DFT results

orthorhombic AlCuHf$_{2}$ (space group Pmmm) by GGA-PBEsol -> lowest zone-center optical phonon frequency (negative if imaginary) 89.94 cm⁻¹
hexagonal Mo$_{3}$W$_{2}$C$_{5}$ (space group P$\bar{6}$m2) by GGA-PBEsol -> calculated energy band gap 0.00 eV
monoclinic Zn$_{4}$Cd$_{2}$MgO$_{7}$ (space group Cm), +1% biaxial strain in the (001) plane, other dimensions held by r²SCAN -> E(ε) − E(0) 2.459 meV atom⁻¹, average in-plane stress (tensile positive) 3.591 GPa
monoclinic SnCdGeO$_{5}$ (space group C2/c) by r²SCAN -> lowest zone-center optical phonon frequency (negative if imaginary) 27.43 cm⁻¹
YCo2SiAs (space group I4mm) by r2SCAN+rVV10 -> density of states N(E) averaged over approximately E$_{F}$ ± 0.2 eV 0.433 states/eV per atom, spin polarization near the Fermi level 9.27 %, maximum local spin moment 0.790 μ_B
hexagonal barium nickel trioxide (space group P6_3mc), uniaxial strain ∥ [1-100]: +2.4% by GGA-PBEsol -> lowest zone-center optical phonon frequency (negative if imaginary) 45.26 cm⁻¹
trigonal In$_{3}$Ga$_{5}$P$_{8}$ (space group P3m1) by MACE-MPA-0 (machine-learned potential) -> formation enthalpy -0.32 eV per atom
orthorhombic MoW$_{2}$V$_{2}$Ta (space group Amm2) by LDA -> density of states N(E) averaged over approximately E$_{F}$ ± 0.2 eV 0.850 states/eV per atom
orthorhombic Be$_{4}$Te$_{3}$Se (space group Amm2) by AM05 -> lowest zone-center optical phonon frequency (negative if imaginary) 28.42 cm⁻¹
tetragonal Rh$_{2}$NbTa$_{5}$ (space group P$\bar{4}$m2) by r2SCAN+SOC -> density of states N(E) averaged over approximately E$_{F}$ ± 0.2 eV 0.479 states/eV per atom
monoclinic NbTaLu$_{2}$Se$_{8}$ (space group C2) by LDA (remark: doubtful: it includes the strain energy of another functional's geometry) -> formation energy referenced to the C2/c phases of LuNbSe$_{4}$ and LuTaSe$_{4}$ -0.169 meV atom⁻¹
CrAlS3 (space group Cmc21), on the lattice of CrAlSe3 by r²SCAN -> magnetization M 0.60 μB per atom